Simulation summary

A (001)-oriented surface of La4B2CI5 [#12] (top layer I, then I) was studied in r²SCAN+rVV10, where its E_vac − E_F equals 4.26 eV.
Within r²SCAN, a complex of a fluorine dopant on an oxygen site and a nitrogen dopant on an oxygen site in HfSiO4 [#141] is found to have an E(3+/2+) - E_VBM of -0.11 eV, an E(2+/+) - E_VBM of 0.10 eV and an E(+/0) - E_VBM of 1.34 eV.
Within r²SCAN with HSE06 band edges, a nitrogen-site vacancy in Sr7GeN6 [#60] (crystallographic site 8d, x/a = 0.04, y/b = 0.4, z/c = 0.36) (remark: further charges may be stable) is found to have an E(3+/2+) - E_VBM of 0.53 eV, an E_CBM - E(3+/2+) of 1.63 eV, an E(2+/+) - E_VBM of 0.89 eV, an E_CBM - E(2+/+) of 1.26 eV, an E(+/0) - E_VBM of 2.14 eV and an E_CBM - E(+/0) of 0.01 eV.
A (101)-oriented surface of Ta5B2P [#140] (top layer B, then Ta) was studied in r²SCAN, where its E_vac − E_F equals 4.27 eV.
Within r²SCAN, the (101) surface of chalcopyrite CuInSe2 [I-42d] (ending in Cu over Se and, on the other side, ending in Se over In) is found to have a mean surface energy γ of 0.44 J m⁻² and a mean tensile surface stress τ (in-plane average) of 0.1 N/m.
Fluorine vacancy diffusion in MgF2 [#141] (ion charge: -1, path: the easiest that leads in all three directions) was studied in r²SCAN on a learned potential's paths, where its 3D migration barrier equals 0.95 eV.
A germanium-site vacancy in Ca2Ge [#225] (in the growth limit that most favours this defect) was studied in r²SCAN with HSE06 band edges (remark: further charges may be stable), where its formation energy E_f of the defect with charge +4 for a Fermi level at the top of the valence band equals 0.27 eV, its formation energy E_f of the defect with charge +3 for a Fermi level at the top of the valence band equals -0.57 eV, its formation energy E_f of the defect with charge +2 for a Fermi level at the top of the valence band equals -0.70 eV, its formation energy E_f of the defect with charge +1 for a Fermi level at the top of the valence band equals 0.23 eV and its formation energy E_f of the defect with charge 0 for a Fermi level at the top of the valence band equals 1.24 eV.
In2Ta3Se6 [P-6m2] was studied in r²SCAN+rVV10, where its density of states at the Fermi level with spin-orbit coupling equals 0.32 per eV per atom.
Within HSE06, a (101)-oriented surface of anti-Ruddlesden-Popper Sr4P2O [#139] (top layer Sr, then P, from the bulk band edges) is found to have a valence band maximum below the vacuum level of 2.79 eV.
Within r²SCAN with HSE06 band edges, an antimony dopant on a tin site in LN-type SnZnO3 is found to have an E(+/0) - E_VBM of 3.13 eV and an E_CBM - E(+/0) of 0.01 eV.
Within r²SCAN, a (011)-oriented surface of TaY2LaO7 [#63] (top layer O, then 2 O) is found to have an energy of filled surface states above the top of the valence band of 0.27 eV and an isotropic surface stress f (tensile positive) of 2.2 N/m.
Within r²SCAN, a (11-21)-oriented surface of hexagonal Co3N (top layer half a plane of N, then 3 Co) is found to have an E_vac − E_F of 4.88 eV.
Within HSE06, a (011)-oriented surface of NbLi3O4 [#13] (top layer Li2O, then O, from the bulk band edges) is found to have a valence band maximum below the vacuum level of 7.39 eV.
chalcopyrite SnZnP2 [#122] was studied in r²SCAN, where its E_f equals -0.28 eV atom⁻¹. As measured, it has a formation enthalpy of -86.6 kJ/mol.
Within r²SCAN+rVV10, a dilute Ru solute in MoTe2 [P21/m] (remark: it replaces Mo) is found to have a dissolution enthalpy under solute-saturated conditions of 0.60 eV and a solute misfit volume of 0.0 Å³ per solute atom.
A carbon-site vacancy in C20H10F2N2O2 [#2] (2i site at (0.31, 0.57, 0.87), in equilibrium with the host's decomposition products) was studied in r²SCAN+rVV10 with HSE06 band edges, where its formation energy E_f of the defect with charge +1 for a Fermi level at the top of the valence band equals 1.16 eV, its formation energy E_f of the defect with charge 0 for a Fermi level at the top of the valence band equals 0.82 eV and its formation energy E_f of the defect with charge -1 for a Fermi level at the top of the valence band equals 4.93 eV.